Computed values

At the r2SCAN+SOC level, K2SeI6 (space group I4/m, no. 87) shows a r2SCAN gap with the coupling of 1.26 eV.